Calculated properties

At the r2SCAN level, a Zn atom (bonded to 4 O; 3.78 Å from the defect) at interstitial H (charge +1; as a hydroxyl; nearest metals Zn at 2.2 Å, In at 2.6 Å, Ga at 2.7 Å, In at 2.8 Å and Ga at 2.9 Å) in amorphous InGaZnO4 (remark: not checked against measurements; a learned potential made the glass; without the cell's charged background, about 0.2 eV higher per unit of positive charge; with the core hole its sign may differ) shows an initial-state chemical shift of the Zn 1s binding energy from its mean in the defect-free film of 0.48 eV and an initial-state zinc 1s core-electron binding energy minus that of the same atom without the defect of -0.11 eV.